PBEsol on rescaled r2SCAN geometries run on cubic W (tungsten) [Im-3m], unsupported (110) film with a thickness of 4.94 nm, made, 22-layer slab at 300 K, current in the [001] direction (remark: not checked against measurements) finished: ballistic conductance per unit width for a Fermi level shift of -0.2 eV = 60.1 G₀/nm, ballistic conductance per unit width for a Fermi level shift of -0.1 eV = 61.5 G₀/nm, ballistic conductance per unit width for a Fermi level shift of +0.1 eV = 69.9 G₀/nm, ballistic conductance per unit width for a Fermi level shift of +0.2 eV = 75.6 G₀/nm
optB88-vdW//rev-vdW-DF2 run on dissociation of adsorbed SiHBr2 to adsorbed SiBr2 and H on Sc/Si-terminated ScSi(010) (unit cell with c < a < b) (remark: the same calculation in rev-vdW-DF2 missed its lab check; an adsorbate has partly split; only an estimate, as no saddle converged) finished: energy barrier for the surface reaction from the adsorbed initial state = 0.17 eV
RPBE + transition-state theory with a kT/h prefactor run on normal Si-N bond close to the Si(001)/Si3N4 interface, 1.8 Å into the amorphous Si3N4 from interface 1, total charge 0, reaction: among the atoms of Si-N + H2, a step that breaks H-H and forms Si-H, Si-H and N-H (remark: one path at one site in one model; a more direct path may be much lower; not checked against measurements) finished: log10 of the ZPE-corrected forward rate constant in s⁻¹ at 125 °C = -5.9, log10 of the ZPE-corrected forward rate constant in s⁻¹ at 400 °C = 2.0, log10 of the backward rate constant in s⁻¹, including ZPE correction, at 125 °C = 9.3, log10 of the backward rate constant in s⁻¹, including ZPE correction, at 400 °C = 11.0
optB86b-vdW on r2SCAN geometries run on hexagonal Ta5N6 [P6_3/mcm], vanadium at the Ta position, energetically preferred site among the inequivalent ones (remark: not checked against measurements) finished: heat of solution of vanadium (references: bulk V and bulk Ta) = -0.22 eV
RPBE run on V_O near the interface of HfO2/SiO2 on Si0.5Ge0.5(001) pseudomorphically strained to Si, 0.7 Å into the amorphous SiO2 from interface 1, the upper (001) face of Si0.5Ge0.5 against SiO2, total charge 0, reaction: Si-Si + H2O → Si-OH + H-Si (remark: one path at one site in one model; not checked against measurements) finished: IS energy referenced to the separated reactants, neutral site and gas-phase H2O = 0.45 eV, transition-state energy relative to the isolated neutral site and gas-phase H2O = 1.16 eV, energy of the final state with respect to the neutral site plus free H2O = -0.72 eV
optB86b-vdW on r2SCAN geometries run on HfN [Fm-3m], Sb migration by the vacancy mechanism, on Hf's site, paired with a vacancy of Hf (remark: the same calculation in r2SCAN missed its lab check) finished: activation energy of diffusion at a fixed vacancy concentration = 4.30 eV
r2SCAN meta-GGA run on In-Ga-Zn oxide (amorphous, 1:4:1 metal atomic ratio), Ga atom (bonded to 4 O; 3.08 Å from the defect) at interstitial H (charge -1; as H on metal; nearest metals Zn at 1.7 Å, Zn at 1.7 Å, Ga at 2.6 Å, Ga at 3.1 Å and In at 3.3 Å) (remark: such values missed their lab check; a learned potential made the glass; usually not the lowest form at this charge) finished: ⁷¹Ga quadrupolar coupling constant C_Q = 17.5 MHz, ηQ = 0.66
RPBE ΔSCF on r2SCAN+rVV10 geometries run on (111)-oriented CoSi2 with a bare surface ending in the atomic planes Si, Co, Si, Cl atom (bonded to Si of the surface; one of 2 alike) of reacted NbCl5 (split into Cl3Nb (on Co and Si) and 2 × Cl (on Si)), θ = 0.91 nm⁻² (remark: not checked against measurements; other products may be lower) finished: ΔEB(Cl 2p3/2) + Φ(adsorbate-free surface), relative to the average over 5 Cl bonded to Nb in gaseous NbCl5 = -2.40 eV
B2GP-PLYP-D3(BJ)//ωB97X-D3(BJ) run on gas-phase dissociative electron attachment e⁻ + Ti(OMe)4(OMe2) → Ti(OMe)3(OMe2)⁻ (as loosely held pieces) + OCH3 (remark: not checked against measurements) finished: reaction threshold energy from thermochemistry at 0 K = 4.31 eV
ωB97M-V/C-PCM//B3LYP-D4 run on aqueous oxidation of the Si-H bond of SiH-H on an edge of a ten-atom cage cut from silicon and capped with H, as on a (100) face (a cluster model of silicon) by H2SO5, one-step oxidation mechanism, with 3 additional explicit waters, etchant as a preformed complex at 1 M (remark: this method missed its lab check; probably too high, as this functional overestimates saddles with a long O-O bond) finished: ΔGTS relative to separated reactants, Si-O formation, H-O formation, Si-H scission, O-O scission and H transfer, 25 °C = 152.1 kJ/mol
r2SCAN meta-GGA run on L12 Al3Sc(111) / 4 atomic planes of Mo2N (fcc metal with ordered N in half of its octahedral holes)(001) / L12 Al3Sc(111) junction, listed from the bottom up, matched at 3:5:3 surface cells, strained by up to 2.6%, close-packed rows parallel, the two leads twinned (remark: this method missed its lab check; an idealized interface) finished: work of adhesion of the top Al3Sc on Mo2N = 2.46 J m-2
PBE0-D3(BJ)/SMD//B3LYP-D4 run on the aqueous cleavage of the Si-O bond of Si(OH)3-OH by H3PO4, 4 further explicit waters, etchant at 1 mol/L, associative path (remark: this method missed its lab check) finished: Gibbs free energy of TS3 (Si-O bond cleavage) relative to the separated reactants at 25 °C = 47.9 kJ/mol, ΔG(separated reactants → product complex) at 25 °C = 5.5 kJ/mol